HSE06 on r2SCAN geometries run on AlN in P6_3mc, wurtzite-type, equal biaxial tensile strain parallel to (0001), out-of-plane lattice parameter optimized (remark: not checked against measurements) finished: theoretical biaxial strength estimated at the peak-stress strain from r2SCAN = 24.9 GPa
PBE0-D3(BJ) run on gas-phase reaction SnF2(OH)2 → SnF2(OH) + OH finished: r(Sn-O), leaving ligand, reactant geometry = 1.924 Å, overall Wiberg-Mayer bond order between the leaving ligand and the rest of the complex = 0.81, relaxed bond force constant k_relaxed for the bond that dissociates = 378 N/m, Σq_Bader over the atoms of the leaving ligand, reactant state = -0.58 e, electronic dissociation energy with fragments kept at their geometries in the reactant = 366 kJ/mol
DFT-PBEsol run on 3-atom Ir cluster on bare hexagonal La2O3(0001), lowest-energy structure found, surface reactions included (remark: the same calculation in r2SCAN+rVV10 missed its lab check; may include a change of the surface itself; it reacts with the surface, and a lower structure may well be missing) finished: binding energy per atom relative to isolated adatoms (positive = bound) = 1.66 eV, per-atom energy with the bulk metal as zero = 2.87 eV, per-atom atomisation energy of the adsorbed cluster into gas-phase atoms, leaving the clean slab = 5.51 eV
rev-vdW-DF2 run on elementary step CH3C(O)O* + * → CH2C(O)O* + H* on Ru(10-11) (remark: this method missed its lab check) finished: forward barrier Ea,fwd, referenced to the adsorbed reactant = 0.69 eV
PBE0-D3(BJ)//ωB97X-D3(BJ) run on electron-impact ion-pair formation from gas-phase InCl2(NSi2H6) giving InCl(NSi2H6)⁺ and Cl⁻ (remark: not checked against measurements) finished: thermochemical reaction threshold ΔE(0 K) = 7.60 eV
r2SCAN+rVV10 run on pseudomorphic Ir on V(110), 1 monolayer (remark: the slab's magnetism may be an artefact) finished: vacuum level relative to the Fermi level = 4.87 eV, nearest-neighbour distance between first-layer atoms and substrate V atoms = 2.56 Å, first-layer Bader charge per atom = -0.52 e, absolute value of the Hirshfeld-projected spin moment per atom, top layer = 0.00 Bohr magnetons, d-band center (εd) of the topmost layer relative to EF = -2.31 eV
B3LYP-D4/C-PCM run on Ta–N bond cleavage in TaO(OH)2-NHTaO(OH)2 (a cluster model of an oxidized tantalum nitride surface) by HF in aqueous solution, pathway with the entering group first bound to the metal, at 1 M etchant with 3 more explicit waters (remark: this method missed its lab check; B3LYP-D4 and ωB97M-V disagree, so the saddle may be misplaced; a lower path may exist; the metal has fewer neighbors than in many solids, so may react far more easily than its film; the metal may hold too few waters; ωB97M-V's barriers on metals are below measured ones; forms with a further bridge, which can be much lower, were left out) finished: G(top) − G(bottom) at 25 °C for the two points that set the ωB97M-V barrier = 111.7 kJ/mol
DFT (r2SCAN) run on Al substitution for Si at the (113) TB of C54 TiSi2, one solute atom per 0.72 nm², substituted for Si lying 3.5 Å from the boundary plane, a and c taken as the shortest and longest axes (remark: not checked against measurements) finished: energy change on moving the solute from a substitutional site in bulk TiSi2 to the segregation site = -0.23 eV
B2GP-PLYP-D3(BJ)//ωB97X-D3(BJ) run on electron-impact ion-pair formation from gas-phase NbOCl giving NbCl⁺ and O⁻ (remark: not checked against measurements) finished: thermochemical reaction threshold ΔE(0 K) = 13.46 eV
harmonic transition-state theory on rev-vdW-DF2 run on the reaction Ti(N(CH3)2)2Cp(NH)* → Ti(N(CH3)2)2CpN* + H* on N/Ti-terminated TiN(100) (remark: this method missed its lab check on barriers) finished: log10 of the rate constant of the forward reaction in s⁻¹ at 200 °C = -2.1, log10 of the rate constant of the forward reaction in s⁻¹ at 300 °C = 0.6, log10 of the rate constant of the forward reaction in s⁻¹ at 400 °C = 2.6, log10 of the reverse rate constant in s⁻¹ at 300 °C, per site at unit coverages = 7.1
ωB97M-V/SMD//B3LYP-D4 run on fourth intermediate in the aqueous cleavage of the Si-O bond of SiF3-OGe(OH)3 (a cluster model of SiGe's oxide) by HF, 3 further explicit waters, etchant at 1 mol/L, associative path; at this point: adduct finished: Wiberg bond order between the central Si and the leaving O = 0.29, central Si atomic charge (IAO) = 1.99 e, IAO charge on the leaving O = -0.78 e
DFT (LDA) run on indium-doped Al0.83Sc0.17N, hexagonal BN-like polymorph with planarity enforced, 2.08% cation-site doping, fully relaxed, single Al39Sc8InN48 SQS (remark: the same calculation in HSE06 missed its lab check) finished: calculated Eg (counting any defect levels) = 2.16 eV
transition-state theory on r2SCAN+rVV10 (no better than guessing on published processes) run on bare Ru(0001) versus methylated amorphous SiO2 (a model of SiOCH), with 2.8 Si-CH3 and 1.4 OH per nm², initial uptake of bis(ethylcyclopentadienyl)ruthenium after the inhibitor trimethoxy(propyl)silane (100 Pa; a layer with a one-molecule gap in each cell wherever it stays), precursor at 10 Pa (remark: this method missed its lab check on sticking probabilities; first steps on ideal surfaces, not a film's selectivity; one patch of a glass that a learned potential made; the limits are for a further step that takes 1 s or no time; the slab may have a lower form; this approach missed its lab check on selectivity; uptake on SiOCH may be too high) finished: log10 uptake-rate ratio, Ru(0001) over SiOCH, at 150 °C (lower bound) = 18.8, upper end of the range of log10(rate on Ru(0001) / rate on SiOCH) for uptake at 150 °C = 22.8
PBEsol on rescaled r2SCAN geometries run on Ni2Al3 in P-3m1, cleavage fracture on (0001) planes, D513 structure, cut between atomic planes 1.44 Å apart, with Al outermost on both sides (remark: not checked against measurements) finished: relaxed cleavage energy (sum over both faces, 1×1 cell) = 3.70 J/m^2, rigid decohesion energy (sum over both surfaces, no relaxation) = 3.76 J/m^2, rigid-block cohesive strength estimated at the separation of maximum traction in r2SCAN = 23.7 GPa
r2SCAN on r2SCAN+rVV10 geometries run on amorphous SiO2 (low density), one CO2 molecule, most stable site in a single supercell, center 3.04 Å from the nearest unperturbed host atom, shortest guest–host distance d(O–O) = 2.95 Å (remark: not checked against measurements; the glass is a bond-switching model) finished: incorporation energy E_inc (free-gas reference, negative means bound) = -0.18 eV
ωB97M-V//ωB97X-D3(BJ) run on the gas-phase dissociation AuCl(N2)⁺ → AuCl + N2⁺ (remark: not checked against measurements) finished: dissociation energy at 0 K = 6.99 eV
B2GP-PLYP-D3(BJ)//ωB97X-D3(BJ) run on gas-phase ion-pair formation e⁻ + MoCpCl(CO) → MoCp(CO)⁺ + Cl⁻ + e⁻ (remark: not checked against measurements) finished: thermochemical reaction threshold ΔE(0 K) = 7.40 eV
LAK run on ScOsB2 in Pnma, DFT-r2SCAN optimised structure, b0 < a0 < c0 finished: ballistic-limit conductance per cross-sectional area, current crossing the (111) plane = 0.235 ×10¹⁵ S/m²
HSE06 ΔSCF run on amorphous InGaZnO4 with an amorphous HfO2 overlayer, O atom (bonded to 3 Hf at 1.97 to 2.26 Å; 5.7 Å into the amorphous HfO2 from the interface) in a stack (remark: atoms' shifts narrowly missed their lab check; one small model of the interface; the band offset between the layers probably has the wrong sign) finished: O 1s chemical shift from the average binding energy in the bulk-like region of the amorphous InGaZnO4 = -1.11 eV
HSE06-D3(BJ)//r2SCAN+rVV10 run on clean Si(001)-(2×1) under +1.5% biaxial strain, reaction BH3(g) → BH2* + H* (dissociative adsorption) at the two atoms of one dimer (bare Si and bare Si), surface cell area 2.44 nm² (remark: not checked against measurements) finished: adsorption energy before reaction, E(adsorbed) − E(separated) = -2.18 eV, energy of reaction, from isolated reactants to product = -2.11 eV
LAK on r2SCAN geometries run on a-InGaZnO (In:Ga:Zn = 10:1:1), O atom (bonded to 4 In; 2.89 Å from the defect) at an O vacancy holding one H (charge -1; as H on metal; the missing O was bonded to 4 In; nearest metals In at 2.2 Å, In at 2.2 Å, In at 2.2 Å, In at 2.3 Å and In at 3.6 Å) (remark: such values missed their lab check; a learned potential made the glass; it may ionize in a larger cell; metals trap two of the electrons, and in HSE06 such forms are almost never as stable as charge +1) finished: ¹⁷O quadrupolar coupling constant C_Q = -1.63 MHz
DFT (r2SCAN) run on Cu2O in Pn-3m, interstitial Na finished: Bader charge on Na for defect charge state q = +1 = 0.84 e, Bader charge on Na for defect charge state q = 0 = 0.85 e
DFT (r2SCAN) run on amorphous ternary oxide containing indium and gallium in a mole ratio of 1 to 1, In atom (neighbours O at 1.99, 2.05, 2.07 and 2.13 Å; nearest metal In at 3.17 Å; 3.59 Å from the defect) at an O vacancy holding one H (charge 0; as H on metal; the missing O was bonded to 3 In; nearest metals In at 1.9 Å, In at 2.1 Å, Ga at 3.2 Å, In at 3.3 Å and In at 3.5 Å) (remark: not checked against measurements; a learned potential made the glass; it may ionize in a larger cell; this method's Ga and In couplings were 30 to 70% too small in two measured radicals; the isotropic part lacks core polarization; this form is never the stable one in HSE06) finished: isotropic ¹¹⁵In HFCC = 82.7 MHz, ¹¹⁵In hyperfine interaction along the principal axis of weakest coupling = 80.4 MHz, principal value of A(¹¹⁵In) with the second-largest magnitude = 80.9 MHz, principal value of A(¹¹⁵In) with the largest magnitude = 86.7 MHz
ωB97M-V//ωB97X-D3(BJ) run on dissociative ionization of gaseous Rh(PF3) by electron impact yielding Rh⁺ + PF3 + 2 e⁻ (remark: not checked against measurements; an atom's spin-orbit lowering may be too small) finished: thermochemical reaction threshold ΔE(0 K) = 9.38 eV
LAK on r2SCAN geometries run on Si3Ge (space group P-4m2) with 4.17% of the Si atoms replaced by B (1.5×10²¹ cm⁻³), ordered alloy, periodic array of neutral dopants, site beside 4 Si, at the undoped r2SCAN lattice, site symmetry -42m, no spin-orbit coupling (remark: not checked against measurements; another form is close in energy, and other methods may prefer it) finished: band velocity renormalization v/v_undoped at the Fermi surface (corrected for Brillouin-zone folding) = 0.99, fraction of spectral weight remaining in the unfolded band at the Fermi surface (FS) = 99 %, site-projected band weight on B (Fermi surface) = 3.5 %, site-projected band weight at the Fermi surface (replaced atom, before doping) = 2.7 %
RPBE//rev-vdW-DF2 run on N/NiSi(010) (atomic adlayer, Ni/Si-terminated surface, b < a < c), 1.16 nm² surface supercell (remark: not checked against measurements) finished: adlayer formation energy per adsorbate at 0.9/nm², with gas-phase N2 as the reference state = -0.59 eV, adlayer formation energy per adsorbate at 3.5/nm², with gas-phase N2 as the reference state = -0.58 eV, adlayer formation energy per adsorbate at 5.2/nm², with gas-phase N2 as the reference state = -0.57 eV, adlayer formation energy per adsorbate at 6.9/nm², with gas-phase N2 as the reference state = -0.57 eV
DFT (r2SCAN) run on H_i in a-Ga-Zn-O (Ga:Zn = 1:1), H in a hydroxyl, charge state q = -1, hydroxyl O attached to Ga at 1.90 Å and to Zn at 1.96 Å, next O 1.51 Å from this H (remark: a learned potential made the glass; this method's wavenumbers just missed their lab check) finished: harmonic O–H stretch wavenumber = 2870 cm⁻¹, O–H bond length = 1.008 Å, q_Bader(H) = 0.61 e
scalar-relativistic MP2 run on lithium–copper neutral-atom pair in isolation, lowest state found, referenced to the free atoms (remark: not checked against measurements) finished: interaction energy at a separation of 0.3 Å = 729.6 eV, interaction energy at a separation of 0.35 Å = 494.4 eV, interaction energy at a separation of 0.4 Å = 349.6 eV, interaction energy at a separation of 0.45 Å = 255.8 eV, interaction energy at a separation of 0.5 Å = 191.7 eV, interaction energy at a separation of 0.6 Å = 110.9 eV
rev-vdW-DF2 run on β-Si3N4(0001) (NH2: 6.0 nm⁻², NH: 6.0 nm⁻²), band of the less bonded N-H stretch of hydrogen-bonded NH2 bonded to Mo and Si (one mode per cell) at the reacting site after the step Mo(CO)6 → Mo(CO)5* + CO, 1.5 nm² supercell (remark: the product may have lower forms) finished: average length of the stretching bonds = 1.031 Å
PBEsol ΔSCF on r2SCAN+rVV10 geometries run on bare, unpassivated amorphous InGaZnO4, C atom (bonded to 2 H, C and Al, and to Zn of the surface) of intact adsorbed AlEt3, at a coverage of 0.86/nm² (remark: its lab check passed, but had no case like this; one small patch, and a learned potential made the glass; at best metastable, as a reacted form is lower) finished: C 1s XPS peak position on a binding-energy scale zeroed at the adsorbate-free surface's vacuum level and calibrated with one measured line = 290.21 eV
DFT (r2SCAN) run on amorphous In-Zn oxide (In:Zn = 1:3), Zn atom (neighbours O at 2.06, 2.06, 2.07, 2.11 and 2.12 Å; H at 2.13 Å; nearest metal Zn at 2.77 Å; 2.13 Å from the defect) at interstitial H (charge 0; as H on metal; nearest metals Zn at 1.7 Å, Zn at 2.1 Å, Zn at 2.8 Å, Zn at 3.0 Å and Zn at 3.1 Å) (remark: a learned potential made the glass; the structure isn't a minimum in HSE06; this form is never the stable one in HSE06) finished: s-projected atomic spin population (PAW sphere) = -0.004 electrons, p-electron spin moment of the atom within its PAW sphere = -0.002 electrons, d-orbital spin population in the atom's PAW sphere = 0.014 electrons
B3LYP-D4/C-PCM with no outer waters run on aqueous-phase [Al(HSO3)(OH)(H2O)4]+, octahedral, singlet, ligand bound by 1 O, protonated at O; ligand, in any protonation state: sulfite finished: highest normal-mode frequency (harmonic) = 3824 cm⁻¹